BaCrP2O8 [C2/m] (at 600 K) was studied in r²SCAN+U, where its median speed (heat carriers along the best direction) equals 2.3 km/s and its median lifetime (heat carriers along the best direction) equals 0.54 ps. Within r2SCAN meta-GGA, PrBi2O4Cl [P4/mmm] (at 300 K) is found to have a median speed (heat carriers along the worst direction) of 1.0 km/s and a median lifetime (heat carriers along the worst direction) of 18 ps. Within r²SCAN+rVV10, K2NiVS4 [Fddd] (at 300 K) is found to have a median speed (heat carriers along the worst direction) of 1.4 km/s and a median lifetime (heat carriers along the worst direction) of 5.6 ps. Li2Cu2TeO6 [C2/m] (at 300 K) was studied in r2SCAN meta-GGA, where its median speed (heat carriers along the best direction) equals 3.2 km/s and its median lifetime (heat carriers along the best direction) equals 8.8 ps.